Calculated properties

According to r²SCAN, a tellurium atom occupying a zinc lattice site (Te_Zn) in chalcopyrite ZnSnAs₂ (substituted fraction x = 1/8) (remark: doubtful) has a substitutional energy of 3.65 eV.

At the BEEF-vdW level, a titanium atom occupying an aluminum lattice site (Ti_Al) (site 2 of 2) in ordered In₀.₇₅Al₀.₂₅As (Cm) (substituted fraction x = 1/6) (remark: doubtful: it includes the strain energy of another functional's geometry) shows a substitutional energy of 0.52 eV.

According to GGA-PBEsol, an aluminum atom occupying an indium lattice site (Al_In) (12-fold site) in Ba-Pt-In compound BaPt₄In₆ (P6̄m2) (substituted fraction x = 1/18) has a substitutional energy of -0.25 eV.

According to LDA, a phosphorus atom occupying a tellurium lattice site (P_Te) (site 1 of 3) in Y₃GeTe₂ (C2/m) (substituted fraction x = 1/12) (remark: doubtful: it includes the strain energy of another functional's geometry) has a substitutional energy of -0.51 eV.

According to r2SCAN-L, a bismuth atom occupying a tellurium lattice site (Bi_Te) (site 1 of 5) in Zn₇Se₂Te₅ (Cm) (substituted fraction x = 1/15) (remark: doubtful: it includes the strain energy of another functional's geometry) has a substitutional energy of 2.13 eV.

According to r²SCAN, a germanium atom occupying a silicon lattice site (Ge_Si) in wurtz-stannite Cu₂FeSiS₄ (substituted fraction x = 1/4) has a substitutional energy of 0.91 eV.

At the r2SCAN+SOC level, an antimony atom occupying a germanium lattice site (Sb_Ge) in Si₇C₅Ge₂ (Imm2) (substituted fraction x = 1/4) (remark: doubtful: it includes the strain energy of another functional's geometry) shows a substitutional energy of 0.98 eV.

At the r²SCAN level, an aluminum atom occupying a cadmium lattice site (Al_Cd) (next to 2 Se and 2 Te) in MgCd₂SeTe₂ (Imm2) (substituted fraction x = 1/10) shows a substitutional energy of 1.03 eV.